DFT results

With HSE06, we obtain for Bi substituting for Te (next to 3 Cd and 1 Mg) in MgCd3HgTe5 (R3m) (1 in 20) (remark: doubtful: a missing or small moment may come from starting with too little spin, or none) a computed widest gap near the Fermi level of 0.685 eV, a net spin moment of the cell of 0.000 μB and a largest spin moment on one atom of 0.000 μB.
Calculations on a (11-20)-oriented surface of InAlSbAs (P3m1, trigonal) (8.6 Å slab) with PET-MAD-S 1.6+D3(BJ) (machine-learned potential) yield a surface energy of 0.65 J/m2.
Calculations on a neutral S-on-Pb antisite (next to 6 Se) in Pb6SSe4Te (P1) (36-atom cell) with SOGGA11 (remark: doubtful: the moment doesn't fit the electron count, so bands are partly filled on this k-mesh) yield a net spin moment of the cell of 1.668 μB and a largest spin moment on one atom of 0.440 μB.
With r2SCAN, we obtain for a neutral Ba antisite on the K site in K2BaCuN6O12 (Fmmm, orthorhombic) (44 atoms per supercell, pure elements as reference) a formation energy of -2.22 eV.
Calculations on a (100)-oriented surface of ZnAl (P4/nmm, tetragonal) (4.2 Å slab) with PBEsol yield a surface energy of 1.13 J/m2.
Calculations on neutral interstitial Ru in La9Ru4In5 (I4/mmm, tetragonal) (36 atoms per supercell, pure elements as reference) with PBEsol yield a formation energy of 0.80 eV.
With r2SCAN, we obtain for a (11-20)-oriented surface of CoOsF6 (R-3, rhombohedral) (13.0 Å slab) a mean distance to the nearest neighbour of 1.919 Å, a distance between the film's outermost nuclei of 12.89 Å and a shortest distance between two atoms of 1.800 Å.
With N12-SX, we obtain for the (100) surface of BaMgAsF (P4/nmm) (8.7 Å film) (remark: doubtful: it includes the strain energy of another functional's geometry) a surface energy of 0.78 J/m2.
With r2SCAN, we obtain for Al5AsTe4 (Immm, orthorhombic) a formation energy of -0.23 eV/atom.
With HSE06+D3(BJ), we obtain for TiSn4S2Se8 (P3m1, trigonal) a computed widest gap near the Fermi level of 0.795 eV and a computed gap between filled and empty levels of 0.795 eV.
Calculations on a neutral Ag vacancy (site 2 of 3) in MgSc4Ag5 (P4/mmm) (40-atom cell, from the pure elements) with PBEsol yield a formation energy of 1.29 eV.
Calculations on a Pb-on-Mg substitution in MgLaPd4In2 (R-3m, rhombohedral) (1/4 substitution) with SCAN+rVV10 yield a density of states within about 0.4 eV of the Fermi level of 0.461 states/eV per atom.